Computed values

Calculations on the reaction O-H* + Hf(MeCp)2Me2 → O-Hf(MeCp)Me2* + MeCpH (Hf(MeCp)2Me2 = dimethylbis(methylcyclopentadienyl)hafnium) on TiN(111) ending in a complete oxygen layer at the would-be nitrogen sites, with every third O atom bonded to H (10 Pa gas pressure, 1.62 nm² cell) with transition-state theory on r2SCAN+rVV10 (remark: this method missed its lab check on sticking probabilities; a higher saddle may lie on the way; an unconfirmed saddle; with estimated vibrations) yield a log10(A / s⁻¹) for the reaction from the adsorbed state at 250 °C of 12.1 and a log10 of the forward rate constant from the adsorbed state (s⁻¹) at 250 °C of -3.4.

Calculations on bis(cyclopentadienyl)ruthenium adsorbed on amorphous SiO2 with Si-bound CH3 groups at an areal density of 4.1 nm⁻² (simulation cell cross-section 1.45 nm²) with transition-state theory on optB88-vdW//r2SCAN+rVV10 (remark: not checked against measurements; one patch of a glass that a learned potential made; the slab may have a lower form) yield an Arrhenius activation energy for molecular desorption (250 °C) of 0.56 eV, a log10[k_des,mol (s⁻¹)] at 150 °C of 9.5, a log10[k_des,mol (s⁻¹)] at 250 °C of 10.8, a log10[k_des,mol (s⁻¹)] at 350 °C of 11.7 and a log10[k_des,mol (s⁻¹)] at 450 °C of 12.3.

With transition-state theory on optB88-vdW//r2SCAN+rVV10, we obtain for MoCl5 adsorbed on a full inhibitor layer of aniline (bound by aniline → C6H6N* + ½ H2; 2.7 per nm²), less one molecule per cell, on bare W(110) (1.48 nm² cell, gas at 10 Pa) (remark: not checked against measurements; with estimated vibrations) a log10(equilibrium coverage) of the molecularly adsorbed species at 400 °C, as a fraction of sites and with reactions neglected of 0.0.

With transition-state theory on r2SCAN+rVV10, we obtain for tetrakis(dimethylamido)hafnium adsorbed on a full inhibitor layer of pinacolborane (bound by HBpin + H* → BC6H12O2* + H2; 3.3 per nm²), less one molecule per cell, on a-HfO2 (6.7 OH/nm²) (simulation cell cross-section 1.19 nm²) (remark: not checked against measurements; one patch of a glass that a learned potential made; with estimated vibrations) an Arrhenius activation energy for molecular desorption (250 °C) of 0.81 eV, a log10 of the prefactor of molecular desorption in s⁻¹ at 250 °C of 19.1, a log10[k_des,mol (s⁻¹)] at 150 °C of 9.4, a log10[k_des,mol (s⁻¹)] at 250 °C of 11.3 and a log10[k_des,mol (s⁻¹)] at 350 °C of 12.5.

Calculations on the reaction Hf(MeCp)2Me2 → Hf(MeCp)Me2* + MeCp* (Hf(MeCp)2Me2 = dimethylbis(methylcyclopentadienyl)hafnium) at a full inhibitor layer of butanethiol (bound by BuSH → C4H9S* + ½ H2; 5.7 per nm²), less one molecule per cell, on clean ruthenium (0001) surface (10 Pa gas pressure, 1.57 nm² cell) with transition-state theory on rev-vdW-DF2//r2SCAN+rVV10 (remark: not checked against measurements; from a constrained structure, not a true saddle; with estimated vibrations) yield a log10 of the forward rate constant from the adsorbed state (s⁻¹) at 250 °C of -42.0.

Calculations on the reaction N-H* + Al(iBu)3 → N-Al(iBu)2* + isobutane (Al(iBu)3 = triisobutylaluminium) on a-Si3N4 with an areal density of 4.3 per nm² for NH2 and 4.3 per nm² for NH (10 Pa gas pressure, 2.33 nm² cell) with transition-state theory on optB88-vdW//r2SCAN+rVV10 (remark: r2SCAN+rVV10 missed its lab check on sticking probabilities; a lower path may exist; its edge-sharing tetrahedra may be unusually reactive; one patch of a glass that a learned potential made; the slab has a lower form) yield a log10 of the net rate per site in s⁻¹ at 150 °C, for this reaction in the absence of competing ones of -2.9, a log10 of the net rate per site in s⁻¹ at 250 °C, for this reaction in the absence of competing ones of -0.3, a log10 of the net rate per site in s⁻¹ at 350 °C, for this reaction in the absence of competing ones of 1.4 and a log10 of the net rate per site in s⁻¹ at 450 °C, for this reaction in the absence of competing ones of 1.0.

With rev-vdW-DF2//r2SCAN+rVV10, we obtain for bis(ethylcyclopentadienyl)ruthenium adsorbed on a full inhibitor layer of butanoic acid (bound by nPrCOOH → C4H7O2* + ½ H2; 6.1 per nm²) on bare Cu(111) (1.48 nm² cell) (remark: not checked against measurements) an adsorption energy for molecular (undissociated) adsorption, negative if favourable of -0.45 eV.

With r2SCAN+rVV10, we obtain for the reaction MoO2Cl2 → MoO2Cl* + Cl* at a full inhibitor layer of tris(dimethylamino)(methyl)silane (bound by SiMe(NMe2)3 → SiC5H15N2* + C2H6N*; 1.3 per nm²), less one molecule per cell, on clean molybdenum (110) surface (simulation cell cross-section 1.54 nm²) (remark: not checked against measurements) a final-state energy with products adsorbed, relative to reactants at infinite separation of -5.43 eV.